DFT results

1. a-SiO2 (4.1 OH/nm²), band of the antisymmetric Si-O stretch of O bonded to two Si (one mode per cell) at the reacting site after the step O-H* + SiMe3(OMe) → O-SiMe2(OMe)* + CH4, 1.5 nm² surface cell: rev-vdW-DF2 (remark: one small patch, and a learned potential made the glass; the product may have lower forms) mean length of the stretching bonds 1.633 Å